## antipolar Pbca-HfO2 with 6.25% of the host cations replaced by potassium and 4.69% of the oxygen sites left vacant to compensate, fully relaxed Hf30K2O61 supercell, one special quasi-random structure
LDA results
remark: not checked against measurements
shortest edge of the pseudocubic cell: 4.937 Å
middle edge of the pseudocubic cell: 5.063 Å
longest edge of the pseudocubic cell: 5.192 Å

## the reaction Si3H8* → SiH3SiH2* + SiH3* on Co/Si-terminated CoSi(100) precovered with 2.6 acac per nm², 1.56 nm² cell, acac: acetylacetonate
rev-vdW-DF2 results
Si-Si distance in the transition state (breaking bond): 3.75 Å
magnitude of the transition state's imaginary frequency (rigid slab): 48 cm-1
net Bader charge on the adsorbate in the transition state: -0.01 e
zero-point correction to the forward barrier: 0.02 eV

## the aqueous cleavage of the Si-Si bond of SiF3-SiH2F (a cluster model of silicon) by HF2⁻, 3 further explicit waters, etchant at 1 mol/L, an alternative to the lowest path found, associative path
ωB97M-V/SMD//B3LYP-D4 results
remark: this method missed its lab check
Gibbs energy barrier at 25 °C (largest rise from the reactants or any minimum reached first): 61.8 kJ/mol

## the reactant complex of the gas-phase protolysis RuCl4 + HCOOH → Ru(HCOO)Cl3 + HCl, singlet
ωB97X-D3(BJ) results
H-Cl distance (bond that the reaction forms): 2.23 Å
H-Cl Mayer bond order (bond that the reaction forms): 0.09